DFT results

Within r2SCAN, GaGeSc₂ [P2₁/m] is found to have an avg. Bader vol. (Sc) of 12.4 Å3, an avg. Bader vol. (Ga) of 25.5 Å3 and an avg. Bader vol. (Ge) of 27.5 Å3.
CuGa3As2Se2 [P-4m2] was studied in r2SCAN, where its avg. Bader vol. (Cu) equals 15.2 Å3, its avg. Bader vol. (Ga) equals 16.1 Å3, its avg. Bader vol. (As) equals 28.5 Å3 and its avg. Bader vol. (Se) equals 28.9 Å3.
Al₁₂CaIr₆ [R3̄m] was studied in r2SCAN, where its avg. Bader vol. (Ca) equals 16.3 Å3, its avg. Bader vol. (Ir) equals 35.5 Å3 and its avg. Bader vol. (Al) equals 7.5 Å3.
Ga₂La₂Ni₄Sr [C2/m] was studied in r2SCAN, where its avg. Bader vol. (Sr) equals 19.4 Å3, its avg. Bader vol. (La) equals 23.7 Å3, its avg. Bader vol. (Ni) equals 18.0 Å3 and its avg. Bader vol. (Ga) equals 19.8 Å3.